1. Ir3PtCu2B3 (iridium platinum copper boride) (Amm2): r2SCAN spectral reflectance R(λ) at 450 nm 49 %, spectral reflectance R(λ) at 550 nm 51 %, spectral reflectance R(λ) at 633 nm 53 %, spectral reflectance R(λ) at 650 nm 54 %
2. NaCrF6 (sodium chromium fluoride) (Pnma): r²SCAN+U magnetic moment at the Cr site 0.85 Bohr magnetons
3. AgIO3 (Pbca): r²SCAN+rVV10 average QTAIM atomic volume of Ag 17.2 Å³, average QTAIM atomic volume of I 15.5 Å³, average QTAIM atomic volume of O 13.5 Å³
4. RbGeBrF2 (P21/m): HSE06 calculated min. direct gap 4.75 eV, calculated SOC-corrected band gap 4.68 eV
5. intermetallic LiPuIr (P4/nmm): r2SCAN principal component of the electric field gradient at the lithium site -0.04 ×10²¹ V/m²
6. C12H8Cl2FeN4 (P2_1/c): r²SCAN+rVV10 crystallographic density D_x 1.81 g/cc
7. intermetallic Zr2Co2Cu (Immm): r2SCAN elastic constant C11 194 GPa, elastic constant C12 118 GPa, elastic constant C13 118 GPa, elastic constant C22 217 GPa, elastic constant C23 99.6 GPa, elastic constant C33 222 GPa
8. C14H8Cl2CuO4 (P2_1/c): r²SCAN+rVV10 ΔH_f -0.24 eV atom⁻¹